Crystal  Symmetry  Case  Functional  Remark  Result
InAu2SnBi  C2/m  -  HSE06  doubtful: it includes the strain energy of another functional's geometry  formation energy per atom -0.08 eV atom⁻¹
ordered Ta0.25Nb0.75Ru  P4/mmm, No. 123  (110) surface plane, 10.7 Å film  PBEsol  -  γ_surf 2.56 J/m2
LuBiO4  C2/c, No. 15  -  HISS  -  calculated largest gap near E_F 3.311 eV; calculated HOMO-LUMO gap 3.129 eV
perovskite lanthanum indium oxide  -  rhenium at the indium position, 1 in 8  r2SCAN  -  cell spin magnetic moment 2 μ_B
MnSe2O5  C2/c  (001) surface, 5.1 Å film  PBEsol  -  γ_surf 0.21 J/m2
Sc8C5  C2/m, No. 12  neutral carbon-site vacancy (site 2 of 3), 26-atom cell, Sc-rich  PBEsol  -  E_f 0.22 eV
LaRuFeSi2  I-4m2, No. 119  zirconium at the lanthanum position, 1 in 5  HSE06  doubtful: it includes the strain energy of another functional's geometry  substitutional energy 0.73 eV
Sn4PtS3Se7  Cm  sheet, 2 layers  r2SCAN+rVV10  -  average nearest-neighbor distance 2.577 angstrom; vertical height h between the lowest and highest atoms 9.339 angstrom; average interlayer distance d 6.080 angstrom
Mn5Ge  Cmmm, No. 65  -  MACE-MPA-0 (machine-learned potential)  doubtful: it relaxed to a cell whose proportions differ from the given one's by over 8%  K_0 158 GPa
T′-phase lanthanum copper oxide  -  cadmium at the lanthanum position, 1 in 10  PBEsol  -  substitutional energy 8.28 eV
SnAl4O7  Pmn21  Au substituting for Sn, 1 in 4  vdW-DF-cx  -  calculated largest gap near E_F 3.146 eV; calculated HOMO-LUMO gap 0.134 eV
TaNbMo2C3  R3m, No. 160  -  PBEsol  -  average DOS within approximately ±0.4 eV of the Fermi level 0.499 states/eV per atom
TaNb2W13  Amm2, No. 38  -  MACE-MPA-0 (machine-learned potential)  -  formation energy per atom -0.05 eV atom⁻¹
tetradymite-type Bi2Se2Te  -  lutetium at the bismuth position, 25% Lu  HSE06+D3  -  length of lattice vector a 4.195 angstrom; cell length c 30.12 angstrom; mean distance between the dopant and its 6 nearest neighbours 2.935 angstrom; relative change in mean atomic volume -0.863 %
rutile germanium oxide  P4_2/mnm, No. 136  platinum at the germanium position, 1 in 8  SOGGA  -  substitutional energy 3.80 eV
Ti4C2SSe  P-6m2, No. 187  -  r2SCAN+D3(BJ)-ATM  -  average DOS within approximately ±0.2 eV of the Fermi level 0.272 states/eV per atom
Mg2Fe3P  R-3m, No. 166  neutral magnesium on the iron site, 24-atom cell  LDA  not the ground state  average DOS within approximately ±0.4 eV of the Fermi level 0.844 states/eV per atom; spin polarization P close to the Fermi level -28.17 %; cell spin magnetic moment 15.91 μ_B; maximum site-projected spin moment 1.652 μ_B
Ti4SnTe8  F-43m, No. 216  (001) surface plane, 11.2 Å film  PBEsol  -  net magnetization 0.15 μB per atom
AgPd5Al9  R3, No. 146  -  optB88-vdW  -  average DOS within approximately ±0.4 eV of the Fermi level 0.221 states/eV per atom
HfZrGa6  P4/mmm  -  r2SCAN  -  length of lattice vector a 4.064 angstrom; cell length c 8.204 angstrom
CsNa2CuS2  I4/mmm, No. 139  (100) surface plane, 9.9 Å film  PBEsol  -  valence band maximum below the vacuum level 3.61 eV
TaW3Mo8  Immm  -  HSE06  -  calculated bandgap 0.00 eV
MnPd7  Fm-3m, No. 225  neutral palladium-site vacancy (next to 12 Pd), 32-atom cell  HSE06  not the ground state  average DOS within approximately ±0.4 eV of the Fermi level 0.475 states/eV per atom; spin polarization P close to the Fermi level -63.86 %; maximum site-projected spin moment 4.512 μ_B
Mg7CuO8  P4/mmm, No. 123  neutral magnesium-site vacancy (site 2 of 4), 64-atom cell, from the pure elements  HSE06  doubtful: it includes the strain energy of another functional's geometry  E_f 7.20 eV